{"compound": "In3Al3Se4Te2", "system": "2D form", "method": "PBE+SOC", "remark": "doubtful", "electron affinity [eV]": 3.53}